According to HISS, nitrogen at an interstitial site (N_i) in HZO [Pc] (net spin 1 μB at charge +4 and 0 μB at charge +3, in a metastable form at charge +4) (remark: one charge is never the lowest (negative U); from an extrapolated curve; such values missed their lab check) has a lattice relaxation energy in charge state +4, starting from the relaxed structure of charge state +3 of 1.34 eV and a Huang–Rhys factor in charge state +4, starting from the geometry of charge state +3 of 42.
At the HISS level, scandium replacing aluminum paired with hydrogen at an interstitial site (Sc_Al–H_i) in wurtzite aluminum nitride [P63mc] (net spin 0 μB at charge +1 and 1 μB at charge 0, in a metastable form at charge +1) (remark: one charge is never the lowest (negative U); such values missed their lab check) shows a lattice relaxation energy in charge state +1, starting from the relaxed structure of charge state 0 of 4.07 eV and a lattice relaxation energy in charge state 0, starting from the relaxed structure of charge state +1 of 1.45 eV.
At the r²SCAN level, zinc replacing gallium paired with a gallium vacancy (Zn_Ga–V_Ga) in wurtzite gallium nitride [P63mc] (net spin 2 μB at charge -2 and 1 μB at charge -3, in a metastable form at charge -3) (remark: the pair isn't bound at some charges; such values missed their lab check) shows a lattice relaxation energy in charge state -2, starting from the relaxed structure of charge state -3 of 0.38 eV, a Huang–Rhys factor in charge state -2, starting from the geometry of charge state -3 of 8.5, a ħΩ (charge -2, -2/-3 configuration coordinate) of 33 meV, a lattice relaxation energy in charge state -3, starting from the relaxed structure of charge state -2 of 0.50 eV, a Huang–Rhys factor in charge state -3, starting from the geometry of charge state -2 of 11 and a ħΩ (charge -3, -2/-3 configuration coordinate) of 39 meV.
At the HSE level, technetium replacing indium (Tc_In) in bixbyite indium oxide [Ia-3] (on the In site with 6 O neighbours at a mean 2.19 Å, net spin 1 μB at charge +3 and 2 μB at charge +2) (remark: such values missed their lab check) shows a lattice relaxation energy in charge state +3, starting from the relaxed structure of charge state +2 of 0.95 eV, a Huang–Rhys factor in charge state +3, starting from the geometry of charge state +2 of 23, a ħΩ (charge +3, +3/+2 configuration coordinate) of 36 meV, a lattice relaxation energy in charge state +2, starting from the relaxed structure of charge state +3 of 1.03 eV, a Huang–Rhys factor in charge state +2, starting from the geometry of charge state +3 of 27 and a ħΩ (charge +2, +3/+2 configuration coordinate) of 35 meV.
According to HSE, Sn on Y's site in cubic Y2O3 [Ia-3] (on the Y site with 6 O neighbours at a mean 2.28 Å, net spin 0 μB at charge +1 and 1 μB at charge 0) (remark: one charge is never the lowest (negative U); from an extrapolated curve; such values missed their lab check) has a lattice relaxation energy in charge state 0, starting from the relaxed structure of charge state +1 of 1.09 eV and a Huang–Rhys factor in charge state 0, starting from the geometry of charge state +1 of 22.
According to HSE, a selenium vacancy (V_Se) in zinc-blende ZnSe [F-43m] (net spin 0 μB at charge +2 and 1 μB at charge +1) (remark: one charge is never the lowest (negative U); such values missed their lab check) has a lattice relaxation energy in charge state +2, starting from the relaxed structure of charge state +1 of 1.05 eV.
According to r²SCAN, substitutional antimony paired with carbon at an interstitial site (Sb_Si–C_i) in c-silicon (net spin 0 μB at charge +1 and 1 μB at charge 0) (remark: such values missed their lab check) has a lattice relaxation energy in charge state +1, starting from the relaxed structure of charge state 0 of 0.16 eV, a Huang–Rhys factor in charge state +1, starting from the geometry of charge state 0 of 8.1, a ħΩ (charge +1, +1/0 configuration coordinate) of 19 meV, a lattice relaxation energy in charge state 0, starting from the relaxed structure of charge state +1 of 0.10 eV, a Huang–Rhys factor in charge state 0, starting from the geometry of charge state +1 of 5.2 and a ħΩ (charge 0, +1/0 configuration coordinate) of 19 meV.
At the DD-r2SCAN level, substitutional silver (Ag_C) in diamond (carbon) (net spin 3 μB at charge 0 and 2 μB at charge -1) (remark: the spin is unsure; such values missed their lab check) shows a lattice relaxation energy in charge state 0, starting from the relaxed structure of charge state -1 of 0.15 eV, a Huang–Rhys factor in charge state 0, starting from the geometry of charge state -1 of 3.9, a ħΩ (charge 0, 0/-1 configuration coordinate) of 38 meV, a lattice relaxation energy in charge state -1, starting from the relaxed structure of charge state 0 of 0.13 eV, a Huang–Rhys factor in charge state -1, starting from the geometry of charge state 0 of 3.5 and a ħΩ (charge -1, 0/-1 configuration coordinate) of 36 meV.